formula & space group & case & method & remark & result & lab value \\
\hline
CoCuInSb & No. 10 & - & r²SCAN & - & electronic DOS in a window of about ±0.2 eV centered on the Fermi energy 0.481 states/eV per atom & - \\
CoNi$_{2}$Ga & No. 123 & - & r²SCAN & - & volume per atom 11.4 A^3/atom & - \\
RuBi$_{6}$O$_{12}$ & No. 148 & - & PBEsol & - & ΔH$_{f}$ -1.23 eV/atom & - \\
Fe$_{2}$Sn & No. 164 & - & r²SCAN & - & total magnetic moment per atom 1.76 μB per atom & - \\
WCoNi$_{2}$Ge$_{2}$ & No. 99 & - & HISS & - & electronic DOS in a window of about ±0.2 eV centered on the Fermi energy 0.198 states/eV per atom; spin polarization near the Fermi level -42.57 %; maximum spin magnetic moment on a single atom 2.340 μ_B & - \\
ReRuFeAl & No. 216 & - & PBEsol+DMFT & - & max. long-lived d moment (PM state) 1.516 μ_B; highest instantaneous on-site magnetic moment of the d electrons 2.121 μ_B & - \\
InVO4 & I41/a & - & rMS-RPBEl & - & calculated smallest direct gap 2.096 eV & - \\
Ti$_{5}$Si & No. 65 & at 5 GPa & PBEsol+DMFT & - & max. long-lived d moment (PM state) 0.200 μ_B; highest instantaneous on-site magnetic moment of the d electrons 1.673 μ_B; effective mass enhancement 1.215 & - \\
C$_{18}$H$_{10}$O$_{2}$ & No. 14 & - & r2SCAN+D3(BJ) & without LO-TO splitting & highest phonon wavenumber at q = 0 (without LO–TO splitting) 3217 cm-1 & - \\
Ge$_{2}$N$_{2}$O & No. 36 & +0.75% uniaxial strain along [100] & PET-MAD-S 1.6 (machine-learned potential) & - & total energy per atom referenced to zero strain 0.396 meV per atom; longitudinal stress in uniaxial tension (+) or compression (−) 1.247 GPa & - \\
SrZn$_{7}$O$_{8}$ & No. 156 & - & PBEsol & - & ΔH$_{f}$ -1.60 eV/atom & - \\
ZnAl$_{2}$O$_{4}$ spinel & No. 227 & - & r²SCAN & - & lowest photon energy hν with α ≥ 10 μm⁻¹ 5.826 eV; reflectance (589 nm) 7.827 %; refractive index at 589 nm 1.777; extinction coefficient at 589 nm 0.000; refractive index at 193 nm 1.962; extinction coefficient at 193 nm 0.197 & refractive index 1.78 (single crystal, at 589 nm, 298 K) \\